Computed values

According to PBEsol, thallium tellurite (Tl₂TeO₃) (space group C2/m, no. 12) has an electron band mass of 0.53 m0.
According to WC, AlAsBBi (space group R3m, no. 160) (remark: doubtful: the gap is so narrow that the bands may be inverted) has an electron band mass of 0.03 m0.
According to r2SCAN, Al₅As₆In₂P (space group Cm, no. 8) (+3.6% [100]/[010] shear strain) has an electron band mass of 0.35 m0.
At the r2SCAN level, BaHfO₆SrZr (space group P2/m, no. 10) (under 8 GPa) shows an electron band mass of 0.51 m0.
At the PBEsol level, AlGaIn₄P₆ (space group P3m1, no. 156) shows an electron band mass of 0.11 m0.
At the PW91 level, nickel tungstate (NiWO₄) (space group P2/c, no. 13) shows an electron band mass of 0.95 m0.
According to PBEsol, Ga3AlN4 (space group Amm2) has an electron band mass of 0.20 m0.
At the PBE level, AlInSb₂ (space group P-4m2, no. 115) ((110)-plane biaxial strain: +1%) shows an electron band mass of 0.03 m0.
At the r2SCAN level, GaN₅Sc₂Y₂ (space group C2/m, no. 12) shows an electron band mass of 0.34 m0.
According to r²SCAN+D3(BJ), CdF₂I₂K₂ (space group P4/mmm, no. 123) has an electron band mass of 0.40 m0.
According to GLLB-SC, Li₂NbO₆Ta (space group R3, no. 146) (-2% uniaxial deformation along [0001]) (remark: doubtful) has an electron band mass of 1.71 m0.
According to PBEsol, AlBGa₂N₄ (space group Pm, no. 6) (biaxially strained by -3% in the (001) plane, cell otherwise fixed) has an electron band mass of 0.37 m0.
According to PBE, SnSi7C8 (space group Pm) (+1.5% biaxial strain in the (001) plane) (remark: doubtful: the result may have an error that comes from the set-up or the analysis) has an electron band mass of 0.35 m0.
At the PBEsol level, GeO₃Sn (space group Amm2, no. 38) shows an electron band mass of 0.40 m0.
At the LDA level, O₃PbSn (space group Amm2, no. 38) ((001)-plane biaxial strain: -1.2%) shows an electron band mass of 0.28 m0.
According to r²SCAN+D3(BJ), In₄SSe₂Te (space group P3m1, no. 156) has an electron band mass of 0.11 m0.